First-principles data

1. AlNbTa (Imma, No. 74): HSEsol density of states N(E) averaged over approximately EF ± 0.2 eV 0.507 states/eV per atom
2. Ga4BSb5 (Imm2): HISS+SOC computed bandgap energy 0.76 eV
3. Co2FeGa3In (C2/m, No. 12): PBEsol (remark: doubtful) atomic volume 13.8 Å³/atom
4. HLaS2 (P2_1/m, No. 11), -1% uniaxial strain along [100]: HSE06 atomic volume 22.3 Å³/atom
5. HgMgS4Sn2 (P2/m, No. 10): PET-OMAD-S (machine-learned potential) shear modulus (VRH average) 23.78 GPa, E_Hill 63.59 GPa, polycrystalline Poisson's ratio ν (Hill average) 0.337, polycrystalline longitudinal elastic wave velocity vl 4.089 km s⁻¹, transverse sound velocity vt of the polycrystalline aggregate 2.028 km s⁻¹, θD from the mean sound velocity 244.9 K
6. Ta8MnMo (P-1), at 5 GPa: PBEsol softest optical mode frequency at q = 0 (negative if unstable) 111.9 1/cm
7. Cs2K2Mg4SbAs3 (I4mm): mBEEF atomic volume 31.2 Å³/atom
8. BGaP2 (P3m1, No. 156): revTPSS atomic volume 15.7 Å³/atom
9. K2O7SrTa2 (I4/mmm, No. 139), at 9 GPa: PBEsol softest optical mode frequency at q = 0 (negative if unstable) 69.31 1/cm, orientationally averaged electronic relative permittivity εr,∞ 4.257, directionally averaged long-wavelength refractive index 2.063, Δn (ne − no) -0.112
10. Br5Cs4Tl (I4, No. 79), +1% biaxial strain in the (001) plane: MACE-MPA-0 (machine-learned potential) atomic volume 48.6 Å³/atom
11. Ag2Al2O3S (Pc, No. 7): GW (G0W0@r2SCAN) computed bandgap energy 2.38 eV
12. GaNi6Ta (P-6m2, No. 187): PET-OMat-S (machine-learned potential) bulk modulus K 200 GPa